DFT results

bare β-Si3N4(0001), surface N atom (bonded to H and 2 Si; 0.3 Å below the adsorbate-free surface's top heavy atom) beside reacted C2H6 (split into C2H5 (on Si) and H (on N)), coverage 0.67 per nm² by r²SCAN on r²SCAN+rVV10 geometries (remark: the surface is metastable, as it has a lower form; other products may be lower) → initial-state Bader charge of N (no core hole) -1.96 e, net Bader charge of the core-ionized nitrogen atom, core-hole charge included -1.55 e
clean GaN(10-10), surface N atom (bonded to 3 Ga, and to C of the adsorbate; 0.1 Å below the adsorbate-free surface's top heavy atom) beside intact adsorbed CoCp(CO)2, θ = 1.01 nm⁻² by r²SCAN on r²SCAN+rVV10 geometries → initial-state Bader charge of N (no core hole) -1.50 e, net Bader charge of the core-ionized nitrogen atom, core-hole charge included -1.32 e
clean TiN(100), surface N atom (bonded to 5 Ti, and to Ti of the adsorbate; level with the adsorbate-free surface's top heavy atom) beside the adsorbed product of the step Ti(OiPr)4 → Ti(OiPr)3* + OiPr*, θ = 0.86 nm⁻² by r²SCAN on r²SCAN+rVV10 geometries (remark: not fully relaxed in its magnetic state; the product may have lower forms) → initial-state Bader charge of N (no core hole) -1.80 e
wurtzite aluminium nitride [P63mc, no. 186], zirconium–nitrogen defect pair (Zr_{Al}–N_{i}), defect charge of -2 by r2SCAN → QTAIM charge of a single N atom 1.1 Å away from the defect centre -2.24 e, average net Bader charge of 2 nitrogen atoms at a distance of 1.9 Å from the defect centre -2.16 e, average net Bader charge of 2 aluminum atoms at a distance of 2.2 Å from the defect centre 2.41 e, average net Bader charge of 2 aluminum atoms at a distance of 2.3 Å from the defect centre 2.42 e, QTAIM charge of a single N atom 2.6 Å away from the defect centre -2.37 e, average net Bader charge of 2 nitrogen atoms at a distance of 2.9 Å from the defect centre -2.25 e
c-boron nitride, beryllium–sulfur defect pair (Be_{B}–S_{N}), defect charge of 0 by r2SCAN → average net Bader charge of 3 nitrogen atoms at a distance of 2.0 Å from the defect centre -2.24 e, average net Bader charge of 3 boron atoms at a distance of 2.3 Å from the defect centre 2.12 e, average net Bader charge of 5 boron atoms at a distance of 2.7 Å from the defect centre 2.20 e, average net Bader charge of 3 boron atoms at a distance of 3.1 Å from the defect centre 2.20 e, average net Bader charge of 3 nitrogen atoms at a distance of 3.4 Å from the defect centre -2.19 e, average net Bader charge of 2 boron atoms at a distance of 3.9 Å from the defect centre 2.19 e
W2C [P-31m], N migration by the interstitial mechanism, at rest N takes a site of C and pushes that atom out, at the highest saddle for diffusion in three dimensions, N next to 6 W and 1 C, host C displaced off the lattice sites by r2SCAN → q_Bader(N) -1.60 e, N Bader volume 8.7 Å3
rhombohedral perovskite lanthanum aluminium oxide, fluorine–nitrogen defect pair (F_{O}–N_{O}), charge 0, atom: N with 2 Al at 1.88 to 1.91 Å and 4 La at 2.52 to 2.76 Å, part of the defect by r2SCAN → ground-state partial charge on nitrogen from Bader analysis -2.02 e
α-cristobalite SiO2(101) with 4.9 single silanols per nm², N atom (in C8H21HfN2S; bonded to 2 C and Hf; one of 2 alike) of the adsorbed product of the step O-Hf(NEt2)3* + H2S → O-Hf(NEt2)2(SH)* + HNEt2 (earlier: Hf(NEt2)4 binds at O-H and loses NEt2 as HNEt2), coverage 0.61 per nm² by r²SCAN on r²SCAN+rVV10 geometries (remark: the product may have lower forms) → initial-state Bader charge of N (no core hole) -1.26 e, net Bader charge of the core-ionized nitrogen atom, core-hole charge included -1.20 e, Bader electrons gained by the adsorbate upon core-hole creation (overestimates the charge transfer) 0.11, range of initial-state N 1s core-level shifts among like atoms (max − min) 0.07 eV
bare (001) surface of monoclinic HfO2, N atom (bonded to 2 C and Hf, and to Hf of the surface; one of 2 alike) of intact adsorbed Hf(NMe2)4, θ = 0.95 nm⁻² by r²SCAN on r²SCAN+rVV10 geometries (remark: the surface is metastable, as it has a lower form; partly dissociated, with a bond stretched by over 18%; includes a rearrangement of the slab) → initial-state Bader charge of N (no core hole) -1.34 e, net Bader charge of the core-ionized nitrogen atom, core-hole charge included -1.22 e, Bader electrons gained by the adsorbate upon core-hole creation (overestimates the charge transfer) 0.24, range of initial-state N 1s core-level shifts among like atoms (max − min) 0.32 eV
hydroxylated anatase TiO2(001), with 4.7 terminal OH per nm², N atom (in C6H16N2Ti; bonded to 2 C and Ti; one of 2 alike) of the adsorbed product of the step O-H* + O-Ti(NEtMe)3* → (O)2Ti(NEtMe)2* + HNEtMe (earlier: Ti(NEtMe)4 binds at O-H and loses NEtMe as HNEtMe), coverage 0.78 per nm² by r²SCAN on r²SCAN+rVV10 geometries (remark: the real surface's full reconstruction is left out; the product may have lower forms) → initial-state Bader charge of N (no core hole) -1.23 e, net Bader charge of the core-ionized nitrogen atom, core-hole charge included -1.17 e, Bader electrons gained by the adsorbate upon core-hole creation (overestimates the charge transfer) 0.23, range of initial-state N 1s core-level shifts among like atoms (max − min) 0.22 eV
uncovered (110) face of tungsten, N atom (bonded to 2 C and Hf, and to W of the surface; one of 3 alike) of intact adsorbed Hf(NEtMe)4, θ = 0.67 nm⁻² by r²SCAN on r²SCAN+rVV10 geometries → initial-state Bader charge of N (no core hole) -1.28 e, net Bader charge of the core-ionized nitrogen atom, core-hole charge included -1.21 e, Bader electrons gained by the adsorbate upon core-hole creation (overestimates the charge transfer) 0.59, range of initial-state N 1s core-level shifts among like atoms (max − min) 0.23 eV
TiN(001)/a-ZrO2/TiN(001) (+5.2 O/nm²), added N atom (bonded to 1 Ti at 1.78 Å and 2 Zr at 2.09 to 2.15 Å; 2.0 Å into the amorphous ZrO2 from the electrode's outer plane) at N on O's site (2.0 Å into the amorphous ZrO2 from the electrode's outer plane) in a stack by r2SCAN (remark: one small model of the interface) → ground-state atoms-in-molecules (AIM) charge on N -1.46 e, number of extra electrons on the core-ionised atom in bands within approximately 1 eV of the Fermi level 0.00